formula & symmetry & theory & result \\
\hline
ScGaBr6 & Fm-3m, #225 & HSE & calculated VBM–CBM gap 1.55 eV \\
Sr2BiAsO2Te3 & Cm, #8 & HSE & average As-site bond length (first coordination sphere) 1.763 Å \\